Calculations on SnSiC2 (P-4m2, No. 115) with AM05 (remark: doubtful: it includes the strain energy of another functional's geometry) yield a mixing energy relative to SiC and SnC in the F-43m structure of 100.1 meV/atom.